[r²SCAN+rVV10] amorphous Si3N4 with 4.3 NH2 and 4.3 NH per nm², reaction [C2H3O2]* + Mo(MeCp)(CO)2(NO) → [C2H3O2]Mo(MeCp)(CO)(NO)* + CO (Mo(MeCp)(CO)2(NO) = dicarbonyl(methylcyclopentadienyl)(nitrosyl)molybdenum) at a full inhibitor layer of acetic acid (bound by AcOH + NH2* → C2H3O2* + NH3; 4.3 per nm²), less one molecule per cell,, 1.16 nm² cell (remark: one patch of a glass that a learned potential made; the slab has a lower form): d(Mo–O) of the reacting pair at the TS = 2.44 angstrom, d(Mo–C) of the reacting pair at the TS = 2.44 angstrom
[DD-PBE0 on HSE06 geometries] α-quartz silica in P3221, Ge-N pair (Ge_Si–N_O), charge 0, spin 1/2, about C1 symmetry, nucleus: O with 2 Si at 1.61 Å, 3.13 Å from the atom with the most spin: isotropic ¹⁷O HFCC = -1.08 MHz, ¹⁷O anisotropic HFCC A_aniso (A∥ = A_iso + 2A_aniso) = -0.63 MHz, CQ(¹⁷O) = -5.60 MHz, ∫(ρ↑ − ρ↓) dV over the atom's Voronoi cell = 0.002 electrons
[PBE0-D3(BJ)/SMD//B3LYP-D4 with 12 explicit outer waters] aqueous ligand substitution [CrO3(OH)]⁻ + H2O2 → [CrO2(O2)(OH)]⁻ + H2O, ligand, in any protonation state: peroxide (remark: not checked against measurements, and ωB97M-V/SMD's mean absolute error on binding constants is 1.8 log units): log10 equilibrium constant (25 °C) = 1.4
[r²SCAN+rVV10 on rescaled rev-vdW-DF2 geometries] substitutional I at a top-layer Si site of the Si-terminated IrSi(011) surface, indices refer to a cell with b < a < c (remark: the same calculation in rev-vdW-DF2 missed its lab check on pure metals): I-for-Si substitutional energy with μ(I) = E(HI, gas) − ½E(H2, gas) and μ(Si) = E(solid Si) per atom = 0.09 eV
[transition-state theory on optB88-vdW//r²SCAN+rVV10 (no better than guessing on published processes)] Ru(0001) (clean) vs. a-HfO2 (6.7 OH nm⁻²), initial uptake of tetrakis(tert-butoxo)hafnium after the inhibitor trimethoxy(propyl)silane (100 Pa; a layer with a one-molecule gap in each cell wherever it stays), at 10 Pa precursor (remark: r2SCAN+rVV10 missed its lab check on sticking probabilities; first steps on ideal surfaces, not a film's selectivity; one patch of a glass that a learned potential made; the limits are for a further step that takes 1 s or no time; this approach missed its lab check on selectivity; uptake on Ru(0001) may be too high): lower estimate of log10 of the relative uptake rate, Ru(0001) vs. HfO2, at T = 150 °C = -0.1, upper bound on log10 of the uptake-rate ratio, Ru(0001) to HfO2, at 150 °C = 6.7
[r²SCAN+rVV10] distorted, bare (100) slab of cubic TaN, C atom (bonded to O and Mo, and to 2 Ta of the surface; one of 2 alike) of intact adsorbed Mo(CO)6, surface coverage 0.65 nm⁻² (remark: the thin slab distorts; the surface is metastable, as it has a lower form): bond length d(C-O) = 1.28 angstrom, bond length d(C-Mo) = 2.29 angstrom, min. C-Ta bond length (to surface) = 2.03 angstrom, C-Ta bond length to surface (max) = 2.47 angstrom, vertical distance above the highest heavy atom of the adsorbate-free surface = 1.3 angstrom
[r2SCAN] substitutional Cl at the O site in amorphous Ga2O3, charge +1, as a chloride ion, with Cl bonded to Ga at 2.30 Å, Ga at 2.31 Å (remark: a learned potential made the glass): highest harmonic frequency from a partial Hessian of the defect atoms only = 336 cm^-1, QTAIM charge of that Cl atom = -0.64 e
[RPBE + Boltzmann transport with electron-phonon scattering] rock salt lutetium monosulfide in Fm-3m (remark: the same calculation in r2SCAN missed its lab check; the phonons aren't converged): phonon-limited electrical resistivity at 295 K = 34.6 μΩ cm, phonon-limited electron mean free path at 295 K, calculated as ρλ divided by the phonon-limited resistivity = 2.81 nm
[r2SCAN] amorphous In-Ga-Zn oxide (In:Ga:Zn = 4:2:3), Ga atom (bonded to 4 O at 1.82 to 1.89 Å), defect-free, quenched sample 6 (remark: such values missed their lab check; a learned potential made the glass): ⁷¹Ga NMR quadrupolar coupling parameter C_Q = 18.1 MHz, ηQ = 0.76
[CCSD(T)//ωB97X-D3(BJ)] ionizing electron–CuCl(NH3) collision producing CuCl + NH3⁺ + 2e in the gas phase (remark: not checked against measurements): thermochemical onset at 0 K = 12.05 eV
[rev-vdW-DF2 on r²SCAN+rVV10 geometries] TiO2 in non-crystalline form, reaction Ti-O + H2 → Ti-H + H-O of one molecule with one Ti-O bond, for cleavage of one 1.87 Å bond selected for a low transition-state energy, where the attacked Ti has 5 O neighbors and the departing O has 3 Ti neighbors, with angles of 101° and 124° to the bond at that O (remark: barely checked against measurements; a learned potential made the glass; other bonds change too; probably about 0.2 eV too low, to judge by coupled cluster on molecules; the search is unsure in glasses with a metal; reducing the cations instead may be far more favourable; the attacked bond doesn't fully break): relative TS energy ΔETS (w.r.t. the gas-phase reactant and guest-free glass) = 1.20 eV
[PBEsol] Ni in Fm-3m, adsorbed atomic S on the (111) surface, unreconstructed, with the A step (close-packed, with a square microfacet), on the vicinal (557) surface with terraces 12.0 Å wide, one S per 7.3 Å of step, with S in the terrace's middle, in an hcp hollow, bonded to 3 Ni of the terrace: Δz above the unrelaxed top layer of the terrace = 1.56 angstrom, d_min(S-Ni) = 2.11 angstrom